Calculations on a neutral Ni vacancy (next to 8 Al, 5 Ni and 1 Ru) in RuCo2Ni3Al6 (space group Pmm2) (24-atom cell) with DFT-HSE06 (remark: doubtful) yield a net spin moment of the cell of 3.389 μB and a largest spin moment on one atom of 1.293 μB.
Calculations on a neutral missing Rh atom in CrIr2Rh (space group #123) (32-atom supercell) with DFT-PBEsol (remark: doubtful) yield a net spin moment of the cell of 9.533 μB.
Calculations on a Pb-for-W substitution in 2H-S2W (space group #194) (on 1 of 8 sublattice sites) with r2SCAN+D3(BJ) (remark: doubtful: the moment doesn't fit the electron count, so bands are partly filled on this k-mesh) yield a net spin moment of the cell of 1.023 μB and a largest spin moment on one atom of 0.185 μB.
Calculations on a neutral Se antisite on the Sb site (site 2 of 4) in Bi2Sb4Se4Te5 (space group #1) (30-atom supercell) with r2SCAN+D3(BJ) (remark: doubtful) yield a net spin moment of the cell of 0.000 μB and a largest spin moment on one atom of 0.000 μB.
Calculations on a C-for-B substitution (site 2 of 2) in BS2 (space group #14) (on 1 of 8 sublattice sites) with mBEEF yield a net spin moment of the cell of 0.998 μB and a largest spin moment on one atom of 0.349 μB.
With DFT-PBEsol, we obtain for a Zn-for-B substitution in BBaLiO3 (space group #14) (with 12.5% zinc) a net spin moment of the cell of 1 μB and a largest spin moment on one atom of 0.249 μB.
With PBEsol+SOC, we obtain for a Fe-for-Cu substitution in stannite Cu2GeS4Zn (on 1 of 10 sublattice sites) a net spin moment of the cell of 3.073 μB, a largest spin moment on one atom of 2.670 μB and a largest orbital moment on one atom, in size of 0.090 μB.
Calculations on Nb substituting for Ge in ilmenite-type MgGeO3 (space group R-3) (1 in 8) with DFT-PBEsol yield a net spin moment of the cell of 0.926 μB and a largest spin moment on one atom of 0.574 μB.
Calculations on a Re-for-Pb substitution in OPb (space group #129) (on 1 of 16 sublattice sites) with rVV10 (remark: doubtful) yield a net spin moment of the cell of 2.852 μB and a largest spin moment on one atom of 1.065 μB.
Calculations on F substituting for O (6-fold site) in Na4NpO5 (space group I4/m) (1 in 15) with MVS (remark: doubtful: the cells may be in different spin or electronic states, so their differences needn't come from the stated change) yield a net spin moment of the cell of 1.995 μB and a largest spin moment on one atom of 1.385 μB.
With optPBE-vdW, we obtain for neutral interstitial P in ordered GaP0.25As0.25Sb0.5 (space group #38) (32-atom supercell) (remark: doubtful: the moment doesn't fit the electron count, so bands are partly filled on this k-mesh) a net spin moment of the cell of 0.683 μB and a largest spin moment on one atom of 0.136 μB.
With HLE17, we obtain for a neutral missing K atom (site 1 of 2) in I4InK2Na (space group #10) (32-atom supercell) a net spin moment of the cell of 1 μB and a largest spin moment on one atom of 0.284 μB.